DFT results

| compound | space group | system | theory | result |
|---|---|---|---|---|
| Sc2Se3 | Fddd | -2% biaxial strain in the (001) plane | r²SCAN | energy relative to the unstrained structure 7.370 meV per atom; mean in-plane stress σ∥ (positive = tensile) -2.415 GPa |
| WTiRb2N4 | #82 | (001)-plane biaxial strain: +1% | PET-OMat-S (machine-learned potential) | energy relative to the unstrained structure 0.926 meV per atom; mean in-plane stress σ∥ (positive = tensile) 0.765 GPa |
| Pt4TiZr2Si4 | #71 | +2.4% strain along [010], no Poisson relaxation | MACE-MPA-0 (machine-learned potential) | energy relative to the unstrained structure 8.638 meV per atom; applied uniaxial stress (σ > 0 for tension) 6.859 GPa |
| IrB | #63 | (010)-plane biaxial strain: -1.5% | MACE-MPA-0 (machine-learned potential) | energy relative to the unstrained structure 6.879 meV per atom; mean in-plane stress σ∥ (positive = tensile) -6.471 GPa |